DFT (r2SCAN) predicts that CaSi₂CN₂ (space group No. 8) has a calculated E_gap of 2.41 eV.
hybrid DFT (HSE06) predicts that BiAcBa₂O₆ (space group No. 87) has a calculated E_gap of 3.42 eV.
r2SCAN+rVV10 predicts that NaB₃O₅ (space group No. 56) (spin polarisation off) has a B0 of 84 GPa.
DFT (r2SCAN) predicts that Mo₂LiBO₈ (space group No. 7) has a mean atomic volume of 11.9 Å^3/atom.
DFT-PBE predicts that Al₂Mg₂CaN₄ (space group No. 83) has a modulus of rigidity (G) of 34 GPa and a Young's modulus E of 94 GPa.
rev-vdW-DF2 predicts that BiSnAsTe (space group No. 160) has a theoretical density of 7.31 g/cm3 and a DOS(EF) of 0.05 per eV per atom.
DFT-PBE predicts that AlLiS₂ (space group No. 33) has a net spin moment of 0.00 μ_B/atom.
an optimally tuned hybrid with spin-orbit coupling predicts that Hf₂Ba₃O₇ (space group No. 139) has a calculated E_gap of 5.85 eV.
DFT (r2SCAN) gives PtCs₂As₂ (space group No. 14) a mean atomic volume of 33.0 Å^3/atom.
DFT (r2SCAN) gives ZnPtLi₄Ge₂ (space group No. 160) a net spin moment of 0.00 μ_B/atom.
DFT (r2SCAN) predicts that Na3Fe4O8 (space group C2/m) has a theoretical density of 4.21 g/cm3 and a crystal binding energy relative to isolated atoms of 4.65 eV/atom.
DFT (r2SCAN) gives LiFeVO4 (space group Cmcm) a theoretical density of 3.90 g/cm3, a formation energy with respect to competing phases of 49 meV per atom and a crystal binding energy relative to isolated atoms of 5.41 eV/atom.